Within LAK on r²SCAN geometries, a Zn atom (bonded to 4 O; 2.59 Å from the defect) at interstitial H (charge +1; as a hydroxyl; nearest metals Ga at 2.5 Å, Zn at 2.6 Å, Ga at 2.7 Å, In at 2.7 Å and In at 2.8 Å) in amorphous In-Ga-Zn oxide (In:Ga:Zn = 1:1:2) (remark: such values missed their lab check; a learned potential made the glass; includes a lasting rearrangement of the glass) is found to have a C_Q(⁶⁷Zn) of -24.3 MHz.
Within r2SCAN, a Zn atom (bonded to 4 O; 2.25 Å from the defect) at an O vacancy (charge +2; the missing O was bonded to 4 Zn; nearest metals Zn at 2.2 Å, Zn at 2.4 Å, Zn at 2.5 Å, Zn at 2.8 Å and Zn at 3.5 Å) in amorphous In-Zn oxide (In:Zn = 1:3) (remark: such values missed their lab check; a learned potential made the glass) is found to have a C_Q(⁶⁷Zn) of 25.5 MHz and a quadrupole asymmetry parameter η of 0.41.
Within HSE06 on r²SCAN geometries, a Zn atom (bonded to 5 O; 3.14 Å from the defect) at an O vacancy holding one H (charge +1; as H on metal; the missing O was bonded to 4 Zn; nearest metals Zn at 1.9 Å, Zn at 2.0 Å, Zn at 2.0 Å, Zn at 2.4 Å and Zn at 3.1 Å) in a-Ga-Zn-O (cation ratio Ga:Zn = 1:5) (remark: such values missed their lab check; a learned potential made the glass) is found to have a C_Q(⁶⁷Zn) of -18.1 MHz.
A Zn atom (bonded to 4 O and 1 H; to 4 O without the defect; 1.90 Å from the defect) at two interstitial H from a split H2 (charge 0; as one H on metal and a hydroxyl; the metals nearest to either H are Zn at 1.6 Å, Zn at 1.9 Å, Ga at 2.3 Å, Zn at 2.5 Å and In at 2.7 Å) in amorphous phase of In-Ga-Zn-O with 3:1:2 cation stoichiometry was studied in HSE06 on r²SCAN geometries (remark: such values missed their lab check; a learned potential made the glass; includes a lasting rearrangement of the glass), where its C_Q(⁶⁷Zn) equals -29.4 MHz.
A Zn atom (bonded to 4 O at 1.93 to 2.00 Å) in amorphous phase of In-Ga-Zn-O with 1:3:6 cation stoichiometry (pristine, quenched model 7) was studied in r2SCAN (remark: such values missed their lab check; a learned potential made the glass), where its C_Q(⁶⁷Zn) equals -14.4 MHz and its quadrupole asymmetry parameter η equals 0.68.
Within r2SCAN, a Zn atom (bonded to 4 O; 2.71 Å from the defect) at an O vacancy with one H 3.0 Å away (charge -1; as H on metal; the missing O was bonded to 1 Ga and 2 Zn; the metals nearest to the vacant site are Ga at 1.6 Å, Zn at 1.7 Å, Zn at 2.0 Å, Zn at 3.0 Å and Zn at 3.2 Å) in amorphous phase of In-Ga-Zn-O with 5:1:3 cation stoichiometry (remark: such values missed their lab check; a learned potential made the glass; it may ionize in a larger cell; metals trap two of the electrons, and in HSE06 such forms are almost never as stable as charge +1) is found to have a C_Q(⁶⁷Zn) of 24.6 MHz and a quadrupole asymmetry parameter η of 0.85.
A Zn atom (bonded to 4 O; 2.71 Å from the defect) at interstitial H (charge -1; as a hydroxyl; nearest metals Ga at 2.4 Å, In at 2.5 Å, Ga at 2.7 Å, Zn at 2.7 Å and In at 2.7 Å) in amorphous phase of In-Ga-Zn-O with 2:1:1 cation stoichiometry was studied in HSE06 on r²SCAN geometries (remark: such values missed their lab check; a learned potential made the glass; metals trap two of the electrons, and in HSE06 such forms are almost never as stable as charge +1; includes a lasting rearrangement of the glass), where its C_Q(⁶⁷Zn) equals -31.3 MHz.
Within HSE06 on r²SCAN geometries, a Zn atom (bonded to 4 O; to 5 O without the defect; 2.38 Å from the defect) at an O vacancy (charge +2; the missing O was bonded to 3 In and 1 Zn; nearest metals In at 2.3 Å, Zn at 2.4 Å, In at 2.7 Å, In at 2.8 Å and In at 3.0 Å) in a-In-Zn-O (cation ratio In:Zn = 2:1) (remark: such values missed their lab check; a learned potential made the glass; includes a lasting rearrangement of the glass) is found to have a C_Q(⁶⁷Zn) of 30.6 MHz.